Simulation summary

Rh₃Ge₂ (space group P3̄m1), neutral Rh monovacancy (12-fold site), 30-site supercell by r²SCAN+SOC (remark: doubtful) -> DOS near E_F (about ±0.4 eV) 0.307 states/eV per atom
Pd₃RhNi₄As₂P₂ (space group I4mm) by DFT-PBEsol -> DOS near E_F (about ±0.4 eV) 0.566 states/eV per atom, Voigt–Reuss–Hill shear modulus 25.77 GPa, polycrystalline Young's modulus (Hill) 74.00 GPa, max. Γ phonon freq. (computed cell) 416.0 cm^-1, ΔE_mix vs. P4mm Rh₂Ni₂AsP and P4mm Pd₂Ni₂AsP 7.823 meV/atom, Hill-averaged Poisson ratio 0.436
MgYO4 (space group Cm) by LAK (remark: doubtful: the average over energy may be far from the value at the Fermi level itself, and can even change the other way) -> DOS near E_F (about ±0.4 eV) 0.676 states/eV per atom
Y₈RuIrSe₆ (space group Immm) by DFT-r2SCAN -> DOS near E_F (about ±0.4 eV) 0.566 states/eV per atom, ΔE_mix vs. Cmmm Y₄IrSe₃ and Cmmm Y₄RuSe₃ 2.784 meV/atom
TiMnIr2Co2Al2 (space group P-4m2), neutral Co-on-Ti antisite, 32-atom cell by DFT-r2SCAN -> DOS near E_F (about ±0.4 eV) 0.259 states/eV per atom, spin polarisation of the electronic states near the Fermi level 41.82 %, net spin magnetisation per cell 25 μ_B, largest atomic spin magnetic moment 3.516 μ_B
LaTa2Ir2 (space group I4/mmm), Co substituting for Ir, 1 in 10 by r²SCAN+rVV10+SOC -> DOS near E_F (about ±0.4 eV) 0.592 states/eV per atom
Y₃GeTe₂ (space group P3̄m1) by r²SCAN+SOC -> DOS near E_F (about ±0.4 eV) 0.323 states/eV per atom
Pd₈Si₂P (space group P1̄) by r²SCAN+SOC -> DOS near E_F (about ±0.4 eV) 0.311 states/eV per atom
Al₈C₃N₄ (space group R3̄m) by r²SCAN+SOC -> DOS near E_F (about ±0.4 eV) 0.085 states/eV per atom
SrMg₆Ag₂ (space group P4/mmm), Y atom occupying a Sr lattice site, 1 out of 4 by DFT (LDA) -> DOS near E_F (about ±0.4 eV) 0.444 states/eV per atom
Mg₃Ni₂In₂ (space group R3̄m) by DFT-r2SCAN -> DOS near E_F (about ±0.4 eV) 0.346 states/eV per atom
Li₂OsCl₆ (space group R3̄), Ta atom occupying an Os lattice site, 1 out of 4 by HSE06+D3(BJ) -> DOS near E_F (about ±0.4 eV) 0.113 states/eV per atom, spin polarisation of the electronic states near the Fermi level -96.71 %, net spin magnetisation per cell 5 μ_B, largest atomic spin magnetic moment 1.195 μ_B
TiTa₅Al₂C₄ (space group P3̄m1), neutral Ta-on-Al antisite defect, 48-site supercell by DFT-r2SCAN -> DOS near E_F (about ±0.4 eV) 0.273 states/eV per atom
Nb₃Au₂ (space group I4/mmm), Pt atom occupying an Au lattice site, 1 out of 10 by DFT-PBEsol -> DOS near E_F (about ±0.4 eV) 0.684 states/eV per atom
TiTe (space group P4/nmm) by r²SCAN+D3(BJ) -> DOS near E_F (about ±0.4 eV) 0.713 states/eV per atom
HfZrSn₂Se₈ (space group P1̄) by DFT-r2SCAN -> DOS near E_F (about ±0.4 eV) 0.238 states/eV per atom
Ta₂W₂Mo (space group R3̄m), Hf atom occupying a W lattice site, 1 out of 14 by DFT-r2SCAN -> DOS near E_F (about ±0.4 eV) 0.629 states/eV per atom
Mo₃W₃Ir₄Ni₂ (space group Imm2) by DFT-r2SCAN -> DOS near E_F (about ±0.4 eV) 0.749 states/eV per atom, ΔE_mix vs. P6̄m2 Mo₃Ir₂Ni and P6̄m2 W₃Ir₂Ni 0.966 meV/atom
PdCu₆ (space group R3̄m), Zn atom occupying a Cu lattice site (site 3 of 3), 1 out of 24 by DFT-HSE06 -> DOS near E_F (about ±0.4 eV) 0.227 states/eV per atom
Pd₆CuBi (space group P4/mmm) by BLYP -> DOS near E_F (about ±0.4 eV) 0.874 states/eV per atom
TiHfCN (space group P4mm), V substituting for Ti (next to 5 C and 1 N), 1 in 12 by OFR2 -> DOS near E_F (about ±0.4 eV) 0.305 states/eV per atom
ScV₃Ru₄ (space group P4/mmm), Mn atom occupying a vanadium lattice site (site 2 of 3), 1 out of 12 by DFT-PBEsol -> DOS near E_F (about ±0.4 eV) 1.030 states/eV per atom, spin polarisation of the electronic states near the Fermi level 3.53 %, net spin magnetisation per cell 4.855 μ_B, largest atomic spin magnetic moment 3.619 μ_B
In₆HgTe₄ (space group P1̄) by r²SCAN+SOC -> DOS near E_F (about ±0.4 eV) 0.328 states/eV per atom
Ca₄AuAg₂ (space group R3̄m) by DFT-HSE06 -> DOS near E_F (about ±0.4 eV) 0.584 states/eV per atom